DFT results

At the r2SCAN level, ordered Cd0.5Zn0.5Te [P-4m2] (-1.5% uniaxial strain parallel to [100]) (remark: without LO-TO splitting) shows a maximum zone-center phonon frequency (no LO-TO splitting) of 171 cm⁻¹.
At the r2SCAN level, GaAl2AsSb2 [Imm2] shows a directional harmonic mean hole mass ⟨1/m_h*⟩⁻¹ of 0.163 mₑ.
At the LDA level, ZnCd3S3Se [Pm] shows an electron effective mass of 0.12 mₑ.
According to MACE-MPA-0+D3(BJ) (machine-learned potential), Ge2CO6 [C2] has an incompressibility of 81 GPa.